According to r²SCAN, S4N2 [P42nm] has a net magnetic moment μ of 0.00 μB/atom. According to HSE06, NaPr2RuO6 (sodium praseodymium ruthenium oxide) [P21/c] (remark: 4f levels left out) has a theoretical minimum vertical gap between the valence and conduction bands of 2.86 eV and a theoretical electronic band gap Eg with SOC included of 2.74 eV. At the r2SCAN+U level, Cu7Mn11O24 (copper manganese oxide) [P1] shows an incompressibility of 161 GPa. According to r²SCAN, the (100) surface of BaCuSn2 [Cmcm] has a WF of 3.25 eV.